Calculated properties

HSEsol predicts that Cs₄NiPtSe₄ [Cm] has a calculated bandgap energy of 2.01 eV.

PBEsol predicts that NbW₂AgAl₅ [C2] (remark: doubtful: it relaxed to a cell whose proportions differ from the given one's by over 8%) has a density of states N(E) averaged over approximately EF ± 0.2 eV of 0.540 states/eV per atom.

HSE06+D3(BJ) gives C4H8N10O8 [P-1] (at 1 GPa) (remark: doubtful: the cell isn't fully relaxed) a calculated direct band gap of 3.904 eV and a hole effective mass (harmonic mean over directions) of 7.843 m_e.

HSE06 predicts that Nb₂Fe₃Mo [R-3m] (remark: without LO-TO splitting) has a highest Γ-point phonon frequency of 320 cm⁻¹.